Computed values

* CHCHO adsorbed on Ru(0001): rev-vdW-DF2 (remark: this method missed its lab check) formation energy referenced to gas-phase CH<sub>4</sub>, H<sub>2</sub>O and H<sub>2</sub> 1.77 eV
* atomic H adsorbed on Ni/Si-terminated NiSi(111) precovered with 3.5 Cl per nm², 1.16 nm² cell: RPBE//rev-vdW-DF2 (remark: the same calculation in rev-vdW-DF2 missed its lab check on clean surfaces; the layer rearranges into a higher form than its reference, and a lower one may exist) formation energy w.r.t. H<sub>2</sub> gas 0.04 eV, change in adsorption energy relative to the clean surface (positive = weaker binding) 0.57 eV
* Co(CH2CHCH)(CO)3 adsorbed on Si-terminated CoSi2(111): RPBE//rev-vdW-DF2 (remark: the same calculation in rev-vdW-DF2 missed its lab check) reaction energy to form it from solid cobalt and gaseous CH<sub>4</sub>, H<sub>2</sub>O and H<sub>2</sub> 9.79 eV
* Ga vacancy (V_Ga) near the heterojunction of pseudomorphic Al<sub>0.5</sub>Ga<sub>0.5</sub>N with GaN(0001), 6.0 Å into the Al0.5Ga0.5N from interface 2, the N face, (000-1), of GaN against Al0.5Ga0.5N, at a site bonded to 4 N, Fermi level at the VBM of GaN, against α-Ga: r2SCAN (remark: one site in one model; the defect moves or rebonds away from this site; not checked against measurements) defect formation energy in charge state +3 8.25 eV, defect formation energy in charge state +2 8.45 eV